- La₇GeN₅ in Cmcm: r²SCAN ⟨q_Bader⟩(La) 1.56 e, ⟨q_Bader⟩(Ge) -1.78 e, ⟨q_Bader⟩(N) -1.83 e